First-principles data

| compound | symmetry | method | computed minimum direct band gap [eV] |
|---|---|---|---|
| POCl3 | Pmn2_1 | rev-vdW-DF2 | 4.417 |